{"formula": "CuTaPS5", "sg": "P-1", "xc": "r2SCAN+rVV10", "exfoliation energy [meV/Å²]": 15.6, "exfoliation energy [meV/atom]": 50, "layer ionisation energy [eV]": 5.36, "layer electron affinity [eV]": 4.59}
{"formula": "Ti3TaSe8", "sg": "R-3m", "xc": "r2SCAN+rVV10", "exfoliation energy [meV/Å²]": 20.2, "exfoliation energy [meV/atom]": 73, "exfoliation energy from a better stacking [meV/Å²]": 22.7, "layer states at Fermi level [per eV per atom]": 0.47, "layer work function [eV]": 5.25}
{"formula": "PdTeSe4", "sg": "C2/m", "xc": "r2SCAN+rVV10", "exfoliation energy [meV/Å²]": 22.7, "exfoliation energy [meV/atom]": 94, "exfoliation energy from a better stacking [meV/Å²]": 23.8, "layer ionisation energy [eV]": 5.28}
{"formula": "Nb2PS10", "sg": "P21212", "xc": "r2SCAN+rVV10", "exfoliation energy [meV/Å²]": 13.8, "exfoliation energy [meV/atom]": 48, "layer ionisation energy [eV]": 5.36, "layer electron affinity [eV]": 3.41}
{"formula": "AsP", "sg": "P21/m", "xc": "r2SCAN+rVV10", "exfoliation energy [meV/Å²]": 15.4, "exfoliation energy [meV/atom]": 78, "layer ionisation energy [eV]": 5.82, "layer electron affinity [eV]": 4.05}
{"formula": "HfNI", "sg": "R-3m", "xc": "r2SCAN+rVV10", "exfoliation energy [meV/Å²]": 18.7, "exfoliation energy [meV/atom]": 37, "layer ionisation energy [eV]": 5.32}
{"formula": "LiRhCl4", "sg": "P2/m", "xc": "r2SCAN+rVV10", "exfoliation energy [meV/Å²]": 15.6, "exfoliation energy [meV/atom]": 56, "layer ionisation energy [eV]": 6.97, "layer electron affinity [eV]": 5.56}
{"formula": "BaAuS6", "sg": "P-1", "xc": "r2SCAN+rVV10", "exfoliation energy [meV/Å²]": 29.1, "exfoliation energy [meV/atom]": 124, "layer ionisation energy [eV]": 5.60}
{"formula": "ordered TiTe0.5Se1.5", "sg": "Pm", "xc": "r2SCAN+rVV10", "exfoliation energy [meV/Å²]": 20.8, "exfoliation energy [meV/atom]": 78, "layer states at Fermi level [per eV per atom]": 0.27, "layer band overlap [eV]": 0.42, "layer step in vacuum level [eV]": 0.10}
{"formula": "Bi4As2S3", "sg": "P-3m1", "xc": "r2SCAN+rVV10", "exfoliation energy [meV/Å²]": 18.2, "exfoliation energy [meV/atom]": 30, "layer ionisation energy [eV]": 6.03}
{"formula": "SiP", "sg": "Cmc21", "xc": "r2SCAN+rVV10", "exfoliation energy [meV/Å²]": 16.3, "exfoliation energy [meV/atom]": 49, "layer ionisation energy [eV]": 6.06, "layer electron affinity [eV]": 3.91}
{"formula": "BaSr2Zn2Si2", "sg": "R-3m", "xc": "r2SCAN+rVV10", "exfoliation energy [meV/Å²]": 54.2, "exfoliation energy [meV/atom]": 124, "layer states at Fermi level [per eV per atom]": 0.34, "layer work function [eV]": 3.09, "layer net moment [μB per formula unit]": 1.83}